Simulation summary

trigonal Li2TeCl6 in P-31m, trigonal; SevenNet-0+D3(BJ) (machine-learned potential); formation energy from the elements: -1.33 eV/atom
monoclinic V3Ni2Ir in C2/m, monoclinic; RPA@r2SCAN; energy of mixing ΔE_mix (reference states: VIr and VNi, both in space group P4/mmm): -39.20 meV per atom